Computed values

| Crystal | System | Method | Remark | Local spin population from Voronoi analysis [electrons] |
|---|---|---|---|---|
| zincblende SiGe | yttrium substituting for silicon, an ordered alloy, charge 0, spin 1/2, about Cs symmetry, nucleus: Ge with 3 Si at 2.37 to 2.39 Å and 1 Y at 2.82 Å, part of the defect and with the most spin | DD-PBE0 on HSE06 geometries | sensitive to the k-mesh | 0.280 |